| crystal | symmetry | system | theory | remark | result |
|---|---|---|---|---|---|
| NiRh2MgC | P4/mmm, no. 123 | - | MS1 | - | density of states within about 0.2 eV of the Fermi level 0.313 states/eV per atom |
| LuAuGe | P63mc | +1% uniaxial strain along [1-100] | r2SCAN | doubtful: the average over energy may be far from the value at the Fermi level itself, and can even change the other way | density of states within about 0.2 eV of the Fermi level 0.175 states/eV per atom |
| GaPtMg2Sr | I4mm, no. 107 | - | SOGGA11 | - | density of states within about 0.2 eV of the Fermi level 0.584 states/eV per atom |
| fluorite-type CoSi2 | - | - | SCAN+rVV10 | - | density of states within about 0.2 eV of the Fermi level 0.321 states/eV per atom; mean Fermi velocity 7.924 10⁵ m/s |
| MgSi5 | P-6m2, no. 187 | - | PBEsol | - | density of states within about 0.2 eV of the Fermi level 0.400 states/eV per atom; Drude plasma energy (mean over directions) 12.28 eV; Drude plasma energy (in the basal plane) 13.14 eV; Drude plasma energy (along c) 10.35 eV; resistivity times mean free path, ρλ (mean over directions) 4.906 10⁻¹⁶ Ω m²; resistivity times mean free path, ρλ (in the basal plane) 4.427 10⁻¹⁶ Ω m² |
| NiSb2 | Fm-3m, no. 225 | constrained to the PtSb2 lattice | optB88-vdW | - | density of states within about 0.2 eV of the Fermi level 0.459 states/eV per atom; mean Fermi velocity 5.618 10⁵ m/s; largest spin moment on one atom 0.000 μB |
| KO8 | F222, no. 22 | - | r2SCAN | - | density of states within about 0.2 eV of the Fermi level 0.379 states/eV per atom |
| InCu3Mg3 | R-3m, no. 166 | constrained to the Mg3Rh3In lattice | MS0 | doubtful | density of states within about 0.2 eV of the Fermi level 0.315 states/eV per atom |
| Ta2Se3 | P2_1/m, no. 11 | biaxially strained by +1.2% in the (100) plane | mBEEF | - | density of states within about 0.2 eV of the Fermi level 0.430 states/eV per atom |
| MnVNb2 | Fm-3m, no. 225 | - | PBEsol+SOC | - | density of states within about 0.2 eV of the Fermi level 1.071 states/eV per atom |
| Ba2Zn4Bi3P | C222 | - | SOGGA | doubtful | density of states within about 0.2 eV of the Fermi level 0.232 states/eV per atom |
| GaMn2Cr | Fm-3m, no. 225 | - | r2SCAN | doubtful: the run may have ended in a false, metastable or unconverged electronic or spin state | density of states within about 0.2 eV of the Fermi level 0.890 states/eV per atom; mean Fermi velocity 3.746 10⁵ m/s; spin polarisation near the Fermi level -40.36 %; largest spin moment on one atom 3.929 μB |
| CuAu | Pm-3m, no. 221 | - | SCAN+rVV10 | - | density of states within about 0.2 eV of the Fermi level 0.273 states/eV per atom; mean Fermi velocity 12.94 10⁵ m/s |
| Ba4SbAs | P4/mmm | on the lattice of Sr4SbAs | PBEsol | - | density of states within about 0.2 eV of the Fermi level 0.721 states/eV per atom; Drude plasma energy (mean over directions) 2.364 eV; Drude plasma energy (in the basal plane) 2.387 eV; Drude plasma energy (along c) 2.317 eV; resistivity times mean free path, ρλ (mean over directions) 31.81 10⁻¹⁶ Ω m²; resistivity times mean free path, ρλ (in the basal plane) 29.69 10⁻¹⁶ Ω m² |
| Al3In2AuSc3 | P-62m, no. 189 | - | rSCAN | - | density of states within about 0.2 eV of the Fermi level 0.415 states/eV per atom |
| Zr3WC4 | Amm2, no. 38 | - | TM | - | density of states within about 0.2 eV of the Fermi level 0.447 states/eV per atom |